Computed values

At the TPSS level, Cd2 Hg1 In3 S3 Sb3 (space group Cm) (remark: doubtful: it includes the strain energy of another functional's geometry) shows a mixing energy relative to CdInSbS and HgInSbS in the R3m structure of -2.304 meV atom⁻¹.